Cs3B6H12S4Br in P63mc, No. 186 was studied in r2SCAN, where its energy separation between the two highest valence bands equals 0.00 eV.